Simulation summary

## zinc-blende InP (space group F-43m), Ba on In's site, charge -1, no free-carrier scattering, 1e20 defects/cm³
r²SCAN + T-matrix and Boltzmann transport results
remark: this method missed its lab check on dopants that give free carriers; the defect's scattering is probably a little low; rough, as an atom is too loosely held to be harmonic; its structure depends on the supercell's size
average phonon-defect relaxation rate 1/τ at 0.5 THz, force-constant change only: 1.9 ns⁻¹
average phonon-defect relaxation rate 1/τ at 1 THz, force-constant change only: 18 ns⁻¹
average phonon-defect relaxation rate 1/τ at 1.5 THz, force-constant change only: 60 ns⁻¹
average phonon-defect relaxation rate 1/τ at 2 THz, force-constant change only: 70 ns⁻¹
average phonon-defect relaxation rate 1/τ at 3 THz, force-constant change only: 45 ns⁻¹

## cubic diamond (C), substitutional Se, charge state +1, 1 unpaired electron, free-carrier scattering neglected, defect concentration 1 × 10²⁰ cm⁻³
PBEsol (partly with r²SCAN force constants) + T-matrix and Boltzmann transport results
remark: the same calculation in r2SCAN missed its lab check on dopants that give free carriers; leaves out scattering by the defect's spin or reorientation; from a small supercell, whose images affect the defect strongly
average phonon-defect relaxation rate 1/τ at 4 THz, force-constant change only: 18 ns⁻¹
average phonon-defect relaxation rate 1/τ at 6 THz, force-constant change only: 530 ns⁻¹
average phonon-defect relaxation rate 1/τ at 8 THz, force-constant change only: 120 ns⁻¹
average phonon-defect relaxation rate 1/τ at 12 THz, force-constant change only: 130 ns⁻¹
average phonon-defect relaxation rate 1/τ at 16 THz, force-constant change only: 130 ns⁻¹
average phonon-defect relaxation rate 1/τ at 24 THz, force-constant change only: 87 ns⁻¹

## rutile SnO₂, Al incorporated on the Sn sublattice, 1 × 10²⁰ cm⁻³ neutral defects, each with 1 unpaired spin
r²SCAN + T-matrix and Boltzmann transport results
remark: this method missed its lab check; leaves out scattering by the defect's spin or reorientation; sensitive to a small gap between the defect's levels
average phonon-defect relaxation rate 1/τ at 1.5 THz, force-constant change only: 2.4 ns⁻¹
average phonon-defect relaxation rate 1/τ at 2 THz, force-constant change only: 7.6 ns⁻¹
average phonon-defect relaxation rate 1/τ at 3 THz, force-constant change only: 92 ns⁻¹
average phonon-defect relaxation rate 1/τ at 4 THz, force-constant change only: 92 ns⁻¹
average phonon-defect relaxation rate 1/τ at 6 THz, force-constant change only: 110 ns⁻¹
average phonon-defect relaxation rate 1/τ at 8 THz, force-constant change only: 150 ns⁻¹

## GaSb, O incorporated on the Sb sublattice, off-centre O configuration, q = -1, n_def = 1 × 10^20 cm^-3, phonon–electron scattering omitted
r²SCAN + T-matrix and Boltzmann transport results
remark: this method missed its lab check on dopants that give free carriers; the defect's scattering is probably a little low
average phonon-defect relaxation rate 1/τ at 0.5 THz, force-constant change only: 0.40 ns⁻¹
average phonon-defect relaxation rate 1/τ at 1 THz, force-constant change only: 12 ns⁻¹
average phonon-defect relaxation rate 1/τ at 1.5 THz, force-constant change only: 74 ns⁻¹
average phonon-defect relaxation rate 1/τ at 2 THz, force-constant change only: 110 ns⁻¹
average phonon-defect relaxation rate 1/τ at 3 THz, force-constant change only: 84 ns⁻¹

## tetragonal GeO₂, Mg interstitial, charge +2, defect conc. 1E20 cm-3, w/o free-carrier scattering
r²SCAN + T-matrix and Boltzmann transport results
remark: this method missed its lab check on dopants that give free carriers; the defect's scattering is probably a little low
average phonon-defect relaxation rate 1/τ at 1.5 THz, force-constant change only: 3.5 ns⁻¹
average phonon-defect relaxation rate 1/τ at 2 THz, force-constant change only: 12 ns⁻¹
average phonon-defect relaxation rate 1/τ at 3 THz, force-constant change only: 82 ns⁻¹
average phonon-defect relaxation rate 1/τ at 4 THz, force-constant change only: 220 ns⁻¹
average phonon-defect relaxation rate 1/τ at 6 THz, force-constant change only: 140 ns⁻¹
average phonon-defect relaxation rate 1/τ at 8 THz, force-constant change only: 130 ns⁻¹

## bixbyite In₂O₃, As incorporated on the O sublattice, defect charge +3, off-center As resembling an interstitial next to a vacancy, scattering by free carriers excluded, 1e20 defects per cm³
r²SCAN + T-matrix and Boltzmann transport results
remark: this method missed its lab check on dopants that give free carriers; the defect's scattering is probably a little low
average phonon-defect relaxation rate 1/τ at 0.5 THz, force-constant change only: 0.31 ns⁻¹
average phonon-defect relaxation rate 1/τ at 1 THz, force-constant change only: 6.8 ns⁻¹
average phonon-defect relaxation rate 1/τ at 1.5 THz, force-constant change only: 84 ns⁻¹
average phonon-defect relaxation rate 1/τ at 2 THz, force-constant change only: 150 ns⁻¹
average phonon-defect relaxation rate 1/τ at 3 THz, force-constant change only: 170 ns⁻¹
average phonon-defect relaxation rate 1/τ at 4 THz, force-constant change only: 150 ns⁻¹